Calculated properties

[PET-OMAD-S+D3(BJ) (machine-learned potential)] HfPtS4 (P2/m, #10): VRH shear modulus G = 29.86 GPa, E_VRH = 75.03 GPa
[MACE-MPA-0 (machine-learned potential)] nickel disilicide (Fm-3m, #225): VRH shear modulus G = 49.86 GPa, E_VRH = 135.8 GPa, single-crystal elastic constant C11 = 219.6 GPa, single-crystal elastic constant C12 = 135.7 GPa, single-crystal elastic constant C44 = 55.99 GPa